| Formula | Case | Theory | Average distance between the defect C atom and 3 neighboring C atoms [angstrom] | Average N–Si bond length over 3 bonds to the defect N [angstrom] |
|---|---|---|---|---|
| 4H-SiC | C_{Si}-N_{C} complex, 4H polytype, charge state +1, point group Cs | HSE06 at r²SCAN's lattice | 1.526 | 1.780 |